Computed values

With ωB97M-V without VV10//ωB97X-D3(BJ), we obtain for gaseous GaMe2(nPr) (name: dimethyl(propyl)gallium) (remark: not checked against measurements) a mean static electronic polarisability of 13.8 Å³.
With ωB97M-V without VV10//ωB97X-D3(BJ), we obtain for gaseous TiO(OH)2 (name: dihydroxooxotitanium) (remark: not checked against measurements) a mean static electronic polarisability of 6.48 Å³.
Calculations on gaseous Rh(Me-amd)2 (name: bis(N,N'-dimethylacetamidinato)rhodium) with ωB97M-V without VV10//ωB97X-D3(BJ) (remark: not checked against measurements) yield a mean static electronic polarisability of 26.4 Å³.
With ωB97M-V without VV10//ωB97X-D3(BJ), we obtain for gaseous Ru(allyl)Br(CO) (name: (allyl)bromo(carbonyl)ruthenium) (remark: not checked against measurements) a mean static electronic polarisability of 16.3 Å³.